[r²SCAN] SnAl₂ (space group #180): volume = 20 Å³/atom